compound, case, theory, remark, result
"WF6 on hydroxylated m-ZrO2 (-111) with 2.3 on-top OH, 2.3 bridging OH and 2.3 co-adsorbed H2O molecules per nm²", "coverage 0.75 per nm², intact", RPBE-D3//r2SCAN+rVV10, "not checked against measurements; partly dissociated, with a bond stretched by over 18%; a bond of the surface opens", adsorption energy (negative if bound) -1.38 eV
"HNEt2 adsorbed on Ir(111), with a quarter layer of O in fcc hollows (2×2)", "coverage 0.98 per nm², intact", vdW-DF2, not checked against measurements, adsorption energy (negative if bound) -1.16 eV
NH3 adsorbed on the (0001) surface of ruthenium precovered with 1.3 hfac per nm², "1.59 nm² cell, hfac: hexafluoroacetylacetonate", RPBE//rev-vdW-DF2, the same calculation in rev-vdW-DF2 missed its lab check on clean surfaces, adsorption energy (negative if bound) -0.93 eV
atomic Cl on H-precovered (19.2 nm⁻²) Al-terminated θ-CuAl2(001), 1.46 nm² cell, optB88-vdW//rev-vdW-DF2, the same calculation in rev-vdW-DF2 missed its lab check on clean surfaces; the surface itself rearranges, adsorption energy (negative if bound) -3.68 eV; change in adsorption energy from the clean surface (positive if weaker) 0.26 eV
Al(CH3)3 adsorbed on Al-terminated Al3Ti(110) precovered with 17.9 Ti per nm², 1.4 nm² cell, r2SCAN+rVV10//rev-vdW-DF2, the same calculation in rev-vdW-DF2 missed its lab check on clean surfaces; the surface itself rearranges; the program warned about an electronic state; an adsorbed state may be short-lived; it may split as it lands, adsorption energy (negative if bound) -3.64 eV
SiH3N(CH3)2 adsorbed on Si-terminated PtSi(011) (axes b < a < c) precovered with 3.8 CH3 per nm², 1.58 nm² cell, rev-vdW-DF2, this method missed its lab check on clean surfaces, adsorption energy (negative if bound) -1.04 eV; change in adsorption energy from the clean surface (positive if weaker) 0.35 eV
N2/a-HfO2 (6.7 F nm⁻²), "coverage 0.84 per nm², intact", RPBE-D3//r2SCAN+rVV10, "not checked against measurements; one small patch, and a learned potential made the glass; the surface is metastable, as it has a lower form", adsorption energy (negative if bound) -0.25 eV
"MoOCl4(ads) on Mo3Si(110) (Si-term., 3.0 N(CH3)2/nm² preadsorbed)", 1.35 nm² cell, optB88-vdW//rev-vdW-DF2, the same calculation in rev-vdW-DF2 missed its lab check on clean surfaces, adsorption energy (negative if bound) -3.28 eV; change in adsorption energy from the clean surface (positive if weaker) 0.21 eV
Al(N(CH3)2)2(EtCp) adsorbed on Al-terminated NiAl(100), -, r2SCAN+rVV10//rev-vdW-DF2, "the same calculation in rev-vdW-DF2 missed its lab check; an adsorbate's ring lies on the surface, and has nearly left its metal; some starts fell apart, so it may be short-lived", "adsorption energy (negative if bound) -4.50 eV; formation energy (against Al(s), CH4(g), NH3(g) and H2(g)) 7.21 eV"
"SiMe4 adsorbed on fluorinated anatase TiO2(101), with 5.2 terminal F and 5.2 bridging F per nm²", "coverage 0.86 per nm², intact", r2SCAN+rVV10, not checked against measurements, adsorption energy (negative if bound) -0.35 eV
AlI3 adsorbed on Al-terminated γ-TiAl(110) precovered with 17.5 Al per nm², 1.37 nm² cell, r2SCAN+rVV10//rev-vdW-DF2, the same calculation in rev-vdW-DF2 missed its lab check on clean surfaces; the slab's lower magnetic state isn't used, adsorption energy (negative if bound) -1.83 eV
"CH4/Si(111):OH, with each top-layer Si bonded to a single OH", "coverage 0.87 per nm², intact", rev-vdW-DF2//r2SCAN+rVV10, not checked against measurements; an idealized termination, adsorption energy (negative if bound) -0.12 eV
SiH3CH3 adsorbed on Si-terminated MnP-type RhSi(011) (axes b < a < c) precovered with 8.8 CH3 per nm², 1.58 nm² cell, r2SCAN+rVV10//rev-vdW-DF2, the same calculation in rev-vdW-DF2 missed its lab check on clean surfaces; the layer rearranges into a lower form than its reference; the search may have missed a lower arrangement of the layer, adsorption energy (negative if bound) -0.25 eV
Rh(hfac)(CO)2 adsorbed on Rh(111) precovered with 10.2 Si per nm², "1.57 nm² cell, hfac: hexafluoroacetylacetonate", RPBE//rev-vdW-DF2, the same calculation in rev-vdW-DF2 missed its lab check on clean surfaces; the surface itself rearranges, adsorption energy (negative if bound) -1.07 eV
Co(iPr-amd)2 adsorbed on Si-terminated CoSi2(111) precovered with 6.1 H per nm², "1.49 nm² cell, iPr-amd: N,N'-diisopropylacetamidinate", RPBE//rev-vdW-DF2, "the same calculation in rev-vdW-DF2 missed its lab check on clean surfaces; may be bound too weakly, as this method favours another spin", adsorption energy (negative if bound) 1.62 eV; change in adsorption energy from the clean surface (positive if weaker) 0.75 eV
Hf(NEtMe)4 adsorbed on bare β-Si3N4(0001), "coverage 0.67 per nm², intact", HSE06-D3//r2SCAN+rVV10, "not checked against measurements; partly dissociated, with a bond stretched by over 18%; the surface is metastable, as it has a lower form", adsorption energy (negative if bound) -8.63 eV
SF6 adsorbed on bare hexagonal La2O3(0001), "coverage 0.83 per nm², intact", ωB97M-V//r2SCAN+rVV10, "not checked against measurements; at best metastable, as a reacted form is lower in r2SCAN+rVV10", adsorption energy (negative if bound) -0.30 eV
H2 on the Al/Rh-terminated (110) surface of RhAl at an initial I coverage of 4.9 atoms nm⁻², 1.01 nm² cell, rev-vdW-DF2, this method missed its lab check on clean surfaces, adsorption energy (negative if bound) -0.15 eV
chlorine atom adsorbed on Ni/Si-terminated NiSi (111) at a CO precoverage of 8.6 per nm², 1.16 nm² cell, optB88-vdW//rev-vdW-DF2, "the same calculation in rev-vdW-DF2 missed its lab check on clean surfaces; the surface itself rearranges; the layer rearranges into a higher form than its reference, and a lower one may exist", adsorption energy (negative if bound) -3.41 eV; change in adsorption energy from the clean surface (positive if weaker) 0.41 eV
Al(CH3CH(CH2)CH3)2(Me-amd) adsorbed on Al/Cu-terminated η2-CuAl(001) (axes b < c < a), "Me-amd: N,N'-dimethylacetamidinate", RPBE//rev-vdW-DF2, "the same calculation in rev-vdW-DF2 missed its lab check; some starts fell apart, so it may be short-lived", "adsorption energy (negative if bound) 0.16 eV; formation energy (against Al(s), CH4(g), NH3(g) and H2(g)) 10.99 eV"
SiH3CH3 adsorbed on Si-terminated C54-TiSi2(111) precovered with 3.9 (Cp) per nm², 1.82 nm² cell, rev-vdW-DF2, this method missed its lab check on clean surfaces; the layer has a lower arrangement that the search missed, adsorption energy (negative if bound) -0.32 eV
Al(CH3)3 adsorbed on Al/Ir-terminated IrAl(110) precovered with 2.9 PF3 per nm², 1.02 nm² cell, optB88-vdW//rev-vdW-DF2, the same calculation in rev-vdW-DF2 missed its lab check on clean surfaces; a bond is so stretched that an adsorbate may be little more than its pieces; an adsorbed state may be short-lived, adsorption energy (negative if bound) -1.41 eV; change in adsorption energy from the clean surface (positive if weaker) 0.36 eV
SiMe3(NMe2) adsorbed on bare zinc-blende ZnS(110), "coverage 0.82 per nm², intact", ωB97M-V//r2SCAN+rVV10, the same calculation in r2SCAN+rVV10 missed its lab check, adsorption energy (negative if bound) -1.20 eV
atomic F adsorbed on Ru/Si-terminated CsCl-type RuSi(110) precovered with 14.4 Ru per nm², 0.97 nm² cell, optB88-vdW//rev-vdW-DF2, the same calculation in rev-vdW-DF2 missed its lab check on clean surfaces; the surface itself rearranges; the program warned about an electronic state, adsorption energy (negative if bound) -4.90 eV; change in adsorption energy from the clean surface (positive if weaker) -0.10 eV